First-principles data

We ran PBE on the molybdenum zirconium nitride Mo2ZrN3 (space group P-3m1) and found that its cell volume per atom is 10.8 Å³ per atom. When TaNb3C2N2 (space group Pmm2) (+1.5% biaxial strain in the (001) plane) is calculated with r2SCAN, the cell volume per atom is 11.4 Å³ per atom. We ran PBEsol on the tantalum niobium nitride Ta2NbN3 (space group P-6) and found that its ΔHf is -1.37 eV per atom. When the manganese tin tantalum oxide MnSnTa2O8 (space group C2/m) (alternating spin-up and spin-down (110) planes) is calculated with vdW-DF-cx, the cell volume per atom is 14.0 Å³ per atom. When rock-salt SrO (space group Fm-3m) (at 4 GPa) is calculated with PBEsol, the calculated direct gap Eg,dir is 3.261 eV. In experiments on SrO (NaCl structure, Fm-3m) at ambient pressure, the smallest direct gap is 5.79 eV (2 K, at X). When the tungsten rhenium tin telluride WRe2SnTe8 (space group Pm) (at p = 6 GPa) is calculated with PBE+D3(BJ), the largest Sn–ligand distance in the first coordination shell is 3.324 angstrom and the relative change in volume ΔV/V0 is -9.691 %. We ran PBE on VZrC2 (space group R-3m) and found that its cell volume per atom is 10.9 Å³ per atom. We ran SevenNet-l3i5+D3(BJ) (machine-learned potential) on BaMgOTe (space group R3m) and found that its ΔHf is -1.61 eV per atom.